Simulation summary

Crystal & Space group & System & Theory & Result \\
\hline
cryolite-type YNa$_{3}$F$_{6}$ & - & - & r2SCAN+rVV10 & shear modulus 21 GPa; Young's modulus 55 GPa \\
Hf2ZrSb & I-4 & - & r2SCAN & volume 22.6 Å³/atom \\
In$_{4}$IrBa & Pmma & - & r2SCAN & magnetic moment 0.00 μB/atom \\
AlCoFe$_{2}$ & Immm & - & r2SCAN & formation energy -0.24 eV/atom \\
PdSbAs & P2$_{1}$3 & - & r2SCAN+rVV10 & shear modulus 49 GPa; Young's modulus 128 GPa \\
AgZn$_{2}$O$_{4}$B & P2$_{1}$/c & - & HSEsol & calculated least direct gap 2.65 eV; calculated band gap with spin-orbit coupling 2.59 eV; density 4.80 g/cm³; energy above competing phases 86 meV/atom \\
GaSr$_{11}$Ba$_{24}$O$_{36}$ & Pm & - & r2SCAN0 & density 5.75 g/cm³; energy above competing phases 50 meV/atom \\
YZr5N6 & C2/m & (111) surface & RPA, on RPBE's structures & adsorption energy of CO in the RPA -1.71 eV \\
Nb$_{2}$HfC$_{2}$ & Immm & - & r2SCAN+rVV10 & formation energy -0.76 eV/atom \\
ZnPd$_{12}$Hf$_{3}$ & P4/mmm & - & r2SCAN & density 12.57 g/cm³; energy above competing phases -6 meV/atom; cohesive energy 5.13 eV/atom; states at Fermi level 0.36 per eV per atom \\
Co$_{13}$Fe$_{2}$ & C2/m & - & r2SCAN & largest atomic moment 2.97 μB; magnetisation 2.14 T; size of the spin polarisation at Fermi level 70 %; lead of parallel spins over the best other order 80 meV per magnetic atom \\
AgMoO2(PO4) & P21/c & - & r2SCAN & bulk modulus 72 GPa \\